formula	space group	system	method	result
Ca₂PtNi₃	R-3m	-	MS-B86bl	density of states within about 0.4 eV of the Fermi level 0.762 states/eV per atom
Mg14YMn	P-6m2	neutral Y-on-Mg antisite (next to 10 Mg, 1 Mn and 1 Y), 32-atom cell	HSE06	density of states within about 0.4 eV of the Fermi level 0.423 states/eV per atom; spin polarisation near the Fermi level -3.95 %; net spin moment of the cell 9.117 μB; largest spin moment on one atom 4.611 μB
MgLa₂Pd₃As₄	C222	Ag on the Pd site (4-fold site), 1 in every 9 substituted	HSE06	density of states within about 0.4 eV of the Fermi level 0.196 states/eV per atom
Zr₂MoGe₆	C222	neutral Mo vacancy, simulation box of 36 atoms	PBEsol	density of states within about 0.4 eV of the Fermi level 0.373 states/eV per atom
Pd2Au3CuSn6	C2/m	-	r2SCAN	density of states within about 0.4 eV of the Fermi level 0.338 states/eV per atom
Si₂GeSn	R-3m	B on the Si site (next to 3 Ge and 1 Sn), 1 in every 16 substituted	HISS	density of states within about 0.4 eV of the Fermi level 0.089 states/eV per atom
CoPt₂	I4/mmm	Pd on the Pt site, 1 in every 18 substituted	PBEsol	density of states within about 0.4 eV of the Fermi level 1.065 states/eV per atom; spin polarisation near the Fermi level -39.18 %; net spin moment of the cell 24.24 μB; largest spin moment on one atom 2.033 μB
LiSr₂RuO₆	Fm-3m	-	optB88-vdW	density of states within about 0.4 eV of the Fermi level 0.492 states/eV per atom